4H-SiC (No. 186), hydrogen interstitial defect next to substitutional vanadium on the silicon site, 4H polytype, charge +1, spin 1/2, on the quasi-cubic site of Si, about C1 symmetry, nucleus: C with 3 Si at 1.86 Å and 1 V at 1.98 Å, 1.98 Å from the atom with the most spin by DFT-HSE06 => smallest-magnitude principal value of the ¹³C hyperfine tensor -4.63 MHz, principal ¹³C hyperfine coupling constant of intermediate magnitude -15.5 MHz, largest-magnitude principal component of the carbon-13 HFC tensor -17.4 MHz, core spin-polarisation contribution to the ¹³C Fermi contact term -1.28 MHz